First-principles data

Q: What does RPBE give for the (001) surface of LaFe2Al2B (P4/mmm)?
A: The C adsorption energy (RPBE) is 2.13 eV.

Task: estimate the RPBE result for the IrPrGe (101) surface (Pnma, no. 62).
Answer: C adsorption energy (RPBE) 2.79 eV

Q: What does RPBE give for the Ga2Pd2Sm (001) surface (I4/mmm, no. 139)?
A: The C adsorption energy (RPBE) is 2.654 eV, the adsorption energy of CH3 calculated with the RPBE functional is 0.57 eV and the E_ads(C) − E_ads(CH3) (RPBE) is 2.09 eV.

Q: What does RPBE give for the α-Cd3P2 (101) surface?
A: The C adsorption energy (RPBE) is 3.68 eV.

Task: estimate the RPBE result for the Mo2W (001) surface (Fmmm, no. 69) (slab: large).
Answer: C adsorption energy (RPBE) 1.41 eV, O adsorption energy (RPBE) -1.49 eV and carbon adsorption energy minus oxygen adsorption energy calculated with the RPBE functional 2.91 eV

Q: What does RPBE give for the Re2Dy2Si2B (001) surface (C2/m, no. 12)?
A: The C adsorption energy (RPBE) is 2.26 eV.

Task: estimate the RPBE result for the Rh8ThLuB8 (001) surface (P-4m2, no. 115).
Answer: C adsorption energy (RPBE) 2.10 eV

Q: What does RPBE give for the Mo2B (111) surface (Cmcm, no. 63) (slab: large)?
A: The C adsorption energy (RPBE) is 1.19 eV, the O adsorption energy (RPBE) is -1.49 eV and the carbon adsorption energy minus oxygen adsorption energy calculated with the RPBE functional is 2.688 eV.

Task: estimate the RPBE result for the Bi3InPd12 (114) surface (P4/mmm, no. 123) (slab: large).
Answer: C adsorption energy (RPBE) 2.93 eV

Q: What does RPBE give for the (102) surface of AgZn2GaSe4 (I-42m) (remark: relaxed again to a volume 9% larger than its try's)?
A: The C adsorption energy (RPBE) is 4.57 eV.

Task: estimate the RPBE result for CaIrIn5 (P4/mmm).
Answer: C adsorption energy (RPBE) 3.304 eV, adsorption energy of CH3 calculated with the RPBE functional 1.01 eV and E_ads(C) − E_ads(CH3) (RPBE) 2.29 eV